{"formula": "Ir(111) surface step CH3CH2OH(a) → CH3CHOH(a) + H(a) (1.9 MeCp/nm² preadsorbed)", "case": "1.61 nm² cell", "xc": "rev-vdW-DF2", "remark": "this method missed its lab check on clean surfaces' barriers; it binds differently on the clean surface; the clean surface's cell may differ in width", "energy of the transition state less that on the clean surface, both relative to the gas [eV]": 0.14}